{"formula": "barium polonide (BaPo)", "sg": "Fm-3m", "xc": "r2SCAN+rVV10", "(111) surface energy (lowest-energy termination) [J/m2]": 0.798}
{"formula": "Ni2TaAl", "sg": "Fm-3m", "case": "face: (1 1 1)", "xc": "r2SCAN", "(111) surface energy (lowest-energy termination) [J/m2]": 1.96, "Φ_(111) (most stable termination) [eV]": 4.22}